Sn₄InAg₁₅ in P4/mmm; DFT-r2SCAN; wavelength at the reflectance minimum 500 nm; reflectance at the dip 56 %
ZnCaGe in P6₃/mmc; DFT-r2SCAN; wavelength at the reflectance minimum 410 nm; reflectance at the dip 37 %
In₂Pd₄YBa in P6̄m2; DFT-r2SCAN; wavelength at the reflectance minimum 460 nm; reflectance at the dip 38 %
Ta₄ScS₈ in P6₃/mmc; DFT-r2SCAN; wavelength at the reflectance minimum 540 nm; reflectance at the dip 31 %
Y₂GeSi in P2₁/m; DFT-r2SCAN; wavelength at the reflectance minimum 570 nm; reflectance at the dip 40 %
ScNbRu2 in P4/mmm; DFT-r2SCAN; wavelength at the reflectance minimum 410 nm; reflectance at the dip 51 %
SrMg4Ga2 in Cmmm; DFT-r2SCAN; wavelength at the reflectance minimum 720 nm; reflectance at the dip 61 %
Al₃Au₂Ba in Cmcm; DFT-r2SCAN; wavelength at the reflectance minimum 400 nm; reflectance at the dip 55 %